First-principles data

* gallium mononitride, B(Ga)–Li(Ga) pair, μ_tot(q = +1) = 1 μB, μ_tot(q = 0) = 0 μB, q = 0 in a metastable atomic configuration: HSE06 + one-dimensional multiphonon theory (remark: the same atoms are lower as another defect; other routes probably dominate; such values missed their lab check badly, and real capture can be far faster) σn (direct multiphonon, 300 K, q = +1) 3.4e-17 cm², σn (direct multiphonon, 150 K, q = +1) 2.9e-17 cm², σn (direct multiphonon, 450 K, q = +1) 4.3e-17 cm², Cn (300 K, direct multiphonon capture, defect charge q = +1 before capture) 8.9e-10 cm³/s, activation energy of the electron capture cross-section near 300 K, charge state +1 0.01 eV
* beta-gallium sesquioxide (space group C2/m, #12), P(O) defect, O site with Ga coordination number 3 and average bond distance 1.91 Å, supercell moment 0 μB for charge +3, 1 μB for charge +2, metastable atomic arrangement for charge +3: DD-r²SCAN + one-dimensional multiphonon theory with HSE06 coupling (remark: it has rearranged away from the named sites; a lower electronic state was found; one charge is never the lowest (negative U); one vibration describes it poorly; from an extrapolated curve; near or past the s-wave limit, so it only shows fast capture; such values missed their lab check badly, and real capture can be far faster) σn (direct multiphonon, 300 K, q = +3) 5.4e-13 cm²
* α-aluminum(III) oxide (space group R-3c, #167), Al(i) defect, net magnetization 1 μB (q = +2), 0 μB (q = +1): HSE06 + one-dimensional multiphonon theory (remark: one charge is never the lowest (negative U); from an extrapolated curve; near or past the s-wave limit, so it only shows fast capture; such values missed their lab check badly, and real capture can be far faster) σn (direct multiphonon, 300 K, q = +2) 2.6e-12 cm², σn (direct multiphonon, 150 K, q = +2) 5.2e-12 cm², σn (direct multiphonon, 450 K, q = +2) 1.7e-12 cm², Cn (300 K, direct multiphonon capture, defect charge q = +2 before capture) 5e-05 cm³/s, activation energy of the electron capture cross-section near 300 K, charge state +2 -0.03 eV
* aluminium nitride, Sc(Al)–H(i) pair, net magnetization 1 μB (q = 0), 0 μB (q = -1): HISS + one-dimensional multiphonon theory with HSE06 coupling (remark: one charge is never the lowest (negative U); such values missed their lab check badly, and real capture can be far faster) σn (direct multiphonon, 300 K, q = 0) 1.8e-23 cm²
* 4H-carborundum, N(C)–V(C) pair, hk configuration on C sites, total magnetic moment 1 μ_B for q = 0 and 0 μ_B for q = -1: HISS + one-dimensional multiphonon theory with HSE06 coupling (remark: such values missed their lab check badly, and real capture can be far faster) σn (direct multiphonon, 300 K, q = 0) 4.3e-18 cm²
* low quartz (silicon(IV) oxide), F(O)–Hf(Si) pair, μ_tot(q = +1) = 0 μB, μ_tot(q = 0) = 1 μB, q = +1 in a metastable atomic configuration: r²SCAN + one-dimensional multiphonon theory with HSE06 coupling (remark: it has rearranged away from the named sites; one charge is never the lowest (negative U); the carrier changes its orbital on the way; one vibration describes it poorly; such values missed their lab check badly, and real capture can be far faster) direct multiphonon hole capture cross-section at room temperature, charge state 0 5.5e-18 cm²
* rutile TiO2 (space group P42/mnm), Fe on Ti's site, net spin 5 μB at charge -1 and 4 μB at charge -2: r²SCAN + one-dimensional multiphonon theory with HSE06 coupling (remark: depends on the cell's size; from an extrapolated curve; such values missed their lab check badly, and real capture can be far faster) σn (direct multiphonon, 300 K, q = -1) 6.5e-16 cm²
* monoclinic zirconium(IV) oxide (space group P2_1/c, #14), Se(O) defect, O site with Zr coordination number 4 and average bond distance 2.21 Å, supercell moment 0 μB for charge +4, 1 μB for charge +3, metastable atomic arrangement for charge +3: HSE06 + one-dimensional multiphonon theory (remark: it has rearranged away from the named sites; one charge is never the lowest (negative U); the carrier changes its orbital on the way; from an extrapolated curve; near or past the s-wave limit, so it only shows fast capture; such values missed their lab check badly, and real capture can be far faster) σn (direct multiphonon, 300 K, q = +4) 5.6e-14 cm², σn (direct multiphonon, 150 K, q = +4) 8.3e-14 cm², σn (direct multiphonon, 450 K, q = +4) 4.9e-14 cm², Cn (300 K, direct multiphonon capture, defect charge q = +4 before capture) 3.8e-07 cm³/s, activation energy of the electron capture cross-section near 300 K, charge state +4 -0.01 eV
* monoclinic indium gallium zinc oxide (space group P2/m, #10), Sn(Ga)–V(Ga) pair, cation-ordered cell, M = 1 μB at charge -1, M = 0 μB at charge -2: r²SCAN + one-dimensional multiphonon theory with HSE06 coupling (remark: one charge is never the lowest (negative U); from an extrapolated curve; near or past the s-wave limit, so it only shows fast capture; such values missed their lab check badly, and real capture can be far faster) direct multiphonon hole capture cross-section at room temperature, charge state -2 2.9e-14 cm²